{"compound": "yttrium hafnium fluoride (YHfF7)", "space_group": "P2_1", "system": "mobile electrons", "method": "HSE06+SOC", "300 K Seebeck coefficient when doped to 1e+18 carriers per cubic centimeter [μV/K]": -621, "300 K Seebeck coefficient when doped to 1e+19 carriers per cubic centimeter [μV/K]": -424, "300 K Seebeck coefficient when doped to 1e+20 carriers per cubic centimeter [μV/K]": -232, "300 K Seebeck coefficient when doped to 1e+21 carriers per cubic centimeter [μV/K]": -82}